{"compound": "N6Ta3TiV2", "space_group": "P-6", "method": "LDA", "density of states within about 0.4 eV of the Fermi level [states/eV per atom]": 0.165}
{"compound": "SnTa", "space_group": "Cmmm", "method": "GAM", "density of states within about 0.4 eV of the Fermi level [states/eV per atom]": 0.554}
{"compound": "AuPd4", "space_group": "Fmmm", "method": "WC", "density of states within about 0.4 eV of the Fermi level [states/eV per atom]": 1.476}
{"compound": "Ag2MnS4Sb", "space_group": "I-42m", "method": "HSE06", "density of states within about 0.4 eV of the Fermi level [states/eV per atom]": 0.091, "spin polarisation near the Fermi level [%]": -41.28, "largest spin moment on one atom [μB]": 4.408}
{"compound": "AuCrNiPd", "space_group": "Pmmm", "method": "PBEsol", "density of states within about 0.4 eV of the Fermi level [states/eV per atom]": 1.004, "spin polarisation near the Fermi level [%]": 75.67, "highest zone-centre vibration of the computed cell [cm⁻¹]": 264.9, "largest spin moment on one atom [μB]": 3.015, "energy of mixing from CrAu2Pd and CrNi2Pd in the P4/mmm structure [meV/atom]": 36.54}
{"compound": "AgBeCuSnTe4", "space_group": "I-4", "method": "LAK", "density of states within about 0.4 eV of the Fermi level [states/eV per atom]": 0.142}
{"compound": "Se4W2Zn", "space_group": "Fd-3m", "method": "MS-B86bl", "density of states within about 0.4 eV of the Fermi level [states/eV per atom]": 0.896}
{"compound": "Mn6NbTa2V3", "space_group": "Cmmm", "method": "PBEsol", "remark": "doubtful: it relaxed to a cell whose proportions differ from the given one's by over 8%", "density of states within about 0.4 eV of the Fermi level [states/eV per atom]": 0.500, "shear modulus (Hill average) [GPa]": 108.7, "Young's modulus (Hill average) [GPa]": 285.5, "highest zone-centre vibration of the computed cell [cm⁻¹]": 348.3, "energy of mixing from NbVMn2 and TaVMn2 in the P4/mmm structure [meV/atom]": 0.449, "Poisson's ratio (Hill average)": 0.313}
{"compound": "BGe2Mo6", "space_group": "P-31m", "method": "MS-PBEl", "density of states within about 0.4 eV of the Fermi level [states/eV per atom]": 0.763}
{"compound": "TaVAl", "space_group": "Imma", "method": "BEEF-vdW", "density of states within about 0.4 eV of the Fermi level [states/eV per atom]": 0.853}
{"compound": "MgMoSe4", "space_group": "C2/c", "system": "-1.5% biaxial strain parallel to (010)", "method": "r²SCAN", "density of states within about 0.4 eV of the Fermi level [states/eV per atom]": 0.381}
{"compound": "Ti3ZnAlIn", "space_group": "I4/mmm", "method": "LDA", "density of states within about 0.4 eV of the Fermi level [states/eV per atom]": 0.897}
{"compound": "Zr8LiPdAg2", "space_group": "I4/mmm", "method": "r²SCAN+D3(BJ)-ATM", "density of states within about 0.4 eV of the Fermi level [states/eV per atom]": 0.668}
{"compound": "CoFePt2", "space_group": "P4/mmm", "method": "MVS", "density of states within about 0.4 eV of the Fermi level [states/eV per atom]": 0.643, "spin polarisation near the Fermi level [%]": -59.80, "largest spin moment on one atom [μB]": 3.287}
{"compound": "Ge3S6Sb2", "space_group": "R3m", "method": "r²SCAN+rVV10", "density of states within about 0.4 eV of the Fermi level [states/eV per atom]": 0.156}
{"compound": "ordered Ca3Mg0.5Cd1.5Al", "space_group": "I4mm", "method": "HSE03", "density of states within about 0.4 eV of the Fermi level [states/eV per atom]": 0.530}
{"compound": "GeSi5C5Sn", "space_group": "P3m1", "system": "+0.8% biaxial strain in the (0001) plane", "method": "PBEsol+D3(BJ)", "density of states within about 0.4 eV of the Fermi level [states/eV per atom]": 0.111}
{"compound": "C2SZr3", "space_group": "P6_3/mmc", "method": "HSE06", "density of states within about 0.4 eV of the Fermi level [states/eV per atom]": 0.177}
{"compound": "Zr8Sn3Ge", "space_group": "I4mm", "method": "PBEsol", "density of states within about 0.4 eV of the Fermi level [states/eV per atom]": 0.775, "highest zone-centre vibration of the computed cell [cm⁻¹]": 240.3, "energy of mixing from Zr2Ge and Zr2Sn in the P4/nmm structure [meV/atom]": 15.12}
{"compound": "NiV2", "space_group": "C2/m", "method": "SG4", "density of states within about 0.4 eV of the Fermi level [states/eV per atom]": 1.047}
{"compound": "SnGe7C4", "space_group": "P3m1", "system": "+0.5% uniaxial strain along [11-20]", "method": "HSE06", "density of states within about 0.4 eV of the Fermi level [states/eV per atom]": 0.112, "energy relative to the unstrained cell [meV/atom]": 0.231, "uniaxial stress, positive in tension [GPa]": 0.872}
{"compound": "Ca2AgAuP2", "space_group": "C2/m", "method": "PBEsol", "density of states within about 0.4 eV of the Fermi level [states/eV per atom]": 0.208, "highest zone-centre vibration of the computed cell [cm⁻¹]": 323.8, "energy of mixing from CaAuP and CaAgP in the P63/mmc structure [meV/atom]": 3.945}
{"compound": "Mo2Ru4Si5Ta", "space_group": "I4/mmm", "method": "PBEsol", "density of states within about 0.4 eV of the Fermi level [states/eV per atom]": 0.481, "shear modulus (Hill average) [GPa]": 91.23, "Young's modulus (Hill average) [GPa]": 245.1, "elastic constant C11 [GPa]": 382.1, "elastic constant C12 [GPa]": 200.6, "elastic constant C13 [GPa]": 194.1}
{"compound": "La3LuP3Sb3Y2", "space_group": "Cm", "method": "PBEsol", "density of states within about 0.4 eV of the Fermi level [states/eV per atom]": 0.228, "shear modulus (Hill average) [GPa]": 39.48, "Young's modulus (Hill average) [GPa]": 100.1, "Poisson's ratio (Hill average)": 0.267, "longitudinal speed of sound in a polycrystal [km/s]": 4.456, "transverse speed of sound in a polycrystal [km/s]": 2.511}
{"compound": "InIr2SiSr2", "space_group": "P4mm", "method": "PBEsol", "density of states within about 0.4 eV of the Fermi level [states/eV per atom]": 0.465}
{"compound": "Au2Cu9Pd", "space_group": "P-3m1", "method": "r²SCAN", "density of states within about 0.4 eV of the Fermi level [states/eV per atom]": 0.262}
{"compound": "CaCoFeSi2", "space_group": "I-4m2", "method": "r²SCAN", "density of states within about 0.4 eV of the Fermi level [states/eV per atom]": 0.583, "highest zone-centre vibration of the computed cell [cm⁻¹]": 425.5, "energy of mixing from CaFe2Si2 and CaCo2Si2 in the I4/mmm structure [meV/atom]": 36.85}
{"compound": "La6OSSc2", "space_group": "Fm-3m", "method": "r²SCAN", "density of states within about 0.4 eV of the Fermi level [states/eV per atom]": 1.182, "highest zone-centre vibration of the computed cell [cm⁻¹]": 324.3}
{"compound": "Ga2In3MgO8", "space_group": "Imm2", "method": "HISS", "density of states within about 0.4 eV of the Fermi level [states/eV per atom]": 0.090, "energy of mixing from MgGa5O8 and MgIn5O8 in the F-43m structure [meV/atom]": 14.75}
{"compound": "Ga4Ta3", "space_group": "Immm", "method": "HSE06", "density of states within about 0.4 eV of the Fermi level [states/eV per atom]": 0.347, "highest zone-centre vibration of the computed cell [cm⁻¹]": 284.4}
{"compound": "Pt3S2Se2Te2", "space_group": "Cm", "method": "HSE06", "density of states within about 0.4 eV of the Fermi level [states/eV per atom]": 0.197}
{"compound": "MnVZr2", "space_group": "R-3m", "method": "HSEsol", "remark": "doubtful: the run may have ended in a false, metastable or unconverged electronic or spin state", "density of states within about 0.4 eV of the Fermi level [states/eV per atom]": 0.461, "largest spin moment on one atom [μB]": 2.557}